| formula | space group | system | theory | remark | result | expt. |
|---|---|---|---|---|---|---|
| CoCrRhSe4 | Cm | uud spin arrangement | PBEsol | - | mean distance to the nearest neighbour 2.398 Å | - |
| Sc2Se2Te | Immm | +1% equibiaxial strain in (001), other strain components zero | HSE06 | - | computed smallest direct gap 2.121 eV; hole mass (harmonic mean over directions) 0.258 m_e; energy relative to the unstrained cell 2.303 meV/atom; mean in-plane stress, positive in tension 1.339 GPa | - |
| NiAg2 | C2/m | at 16 gigapascals | HSE06 | doubtful: the cell isn't fully relaxed | volume 14.2 Å³/atom | - |
| W3SSe5 | Cm | - | GFN1-xTB (tight binding) | doubtful: it relaxed to a cell whose proportions differ from the given one's by over 8% | mean electron mass 0.61 m_e | - |
| VSn3SSe7 | P3m1 | - | HSE06+D3(BJ) | - | energy of formation -0.52 eV/atom | - |
| HgZn5 | P-62m | - | PET-OMat-S (machine-learned potential) | without LO-TO splitting | top optical phonon 186 cm-1 | - |
| BaLaKS3 | Cmcm | - | PBEsol | doubtful: the cell's symmetry or starting geometry may have kept it from a lower structure | volume 51.6 Å³/atom | - |
| In5P4Sb | I-4m2 | uniaxial strain ∥ [001]: -1.5% | r2SCAN | - | energy relative to the unstrained cell 1.053 meV/atom; uniaxial stress, positive in tension -0.796 GPa | - |
| LiI (lithium iodide) | P6_3/mmc | - | HSE06+D3(BJ) | - | energy of formation -1.63 eV/atom | LiI (Fm-3m): formation enthalpy = -64.8 kcal/mol (single crystal, 298 K) |
| α-AgGaO2 | R-3m | +1.6% uniaxial strain along [0001] | HSE06 | - | mean electron mass 0.34 m_e | - |
| BaPt2Si | Pmmn | - | PBEsol | - | energy of formation -0.84 eV/atom | - |
| NaAgO2 | Cmcm | - | G0W0+BSE | - | binding energy of the lowest direct exciton 1.380 eV; energy of the lowest bright exciton 2.689 eV | - |